crystal & system & method & remark & result \\
\hline
a (100) superlattice of anatase TiO2 and HfO2 & 3 and 1 cation planes in turn, stress-free, space group P21/m, the ideal anatase cell's axes, single domain at 0 K and fixed strain & PBEsol & the same calculation in r2SCAN+rVV10 missed its lab check & εr (E ⊥ layers, between ±1 MV/cm) 94.0; ΔP⊥ at an out-of-plane field of 1 MV/cm 8.23 μC cm⁻²; energy storage density at 1 MV/cm perpendicular to the layers 3.74 J/cm³ \\
O vacancy with added H near the interface of orthorhombic HfO2(100) on amorphous SiO2 & within orthorhombic-phase HfO2 at a distance of 0.7 Å from interface 1 & HSE06 & one site in one model; the defect moves or rebonds away from this site; the passivant doesn't stay bonded at the defect; its depth differs with its charge; not checked against measurements & binding energy with respect to atomic H (positive = exothermic binding), q = +2 → +2 -0.09 eV; binding energy (positive if bound) relative to a free H atom (Fermi level at the VBM of orthorhombic HfO2) 5.64 eV; binding energy (positive if bound) relative to a free H atom (Fermi level at mid-gap of orthorhombic HfO2) 2.62 eV \\
exchange reaction NbHF4(g) + SiH4(g) → NbH2F3(g) + SiH3F(g) & - & transition-state theory with Eckart tunneling on PBE0-D3(BJ)//ωB97X-D3(BJ) & not checked against measurements & log10 k_HPL at 100 °C (k in cm³/molecule/s) -23.6; log10 k_HPL at 200 °C (k in cm³/molecule/s) -21.4; log10 k_HPL at 300 °C (k in cm³/molecule/s) -20.0; log10 k_HPL at 400 °C (k in cm³/molecule/s) -18.9 \\
CH3CH2OH/GaP(110) (bare surface) & molecular adsorption, coverage 0.80 nm⁻² & RPBE-D3//r2SCAN+rVV10 & the same calculation in r2SCAN+rVV10 missed its lab check & adsorption energy (negative if bound) -0.91 eV \\